Calculated properties

Compound  Space group  Theory  low-frequency dielectric constant used as input to AMSET  Effective polar optical phonon energy ħω_po [meV]
Mg2Ga2Te2S3  P-3m1  phonons at Γ and the response to a field (r2SCAN+rVV10)  12.2  34